Calculated properties

At the GLLB-SC level, GeSi2O6 (C222) shows a computed lowest direct bandgap of 8.320 eV.
At the mBJ level, MgLaAlO4 (I4mm) shows a computed lowest direct bandgap of 4.245 eV.
According to HSE06@PBE, Cs2HgCl4 (P21) (-0.8% biaxial strain in the (010) plane) has a computed lowest direct bandgap of 4.380 eV.
At the PBE0 level, cadmium(II) telluride (CdTe) shows a computed lowest direct bandgap of 1.969 eV. In experiments on it, the band gap is 1.45 eV (bulk).
According to LDA, Hf2TiSiO8 (I-4m2, tetragonal) (-1% biaxial strain in the (001) plane) has a computed lowest direct bandgap of 3.820 eV.
According to GW (G₀W₀@PBE), rutile (titanium(IV) oxide) has a computed lowest direct bandgap of 3.183 eV. As measured, TiO2 (P42/mnm) has a smallest direct gap of 3.2 eV (rutile).
According to PBEsol, ScInN2 (P3m1, trigonal) (-3% biaxial strain in the (0001) plane, other dimensions held) has a computed lowest direct bandgap of 1.635 eV.
At the AM05 level, Na2Mg3Te4 (P-43m, cubic) shows a computed lowest direct bandgap of 2.201 eV.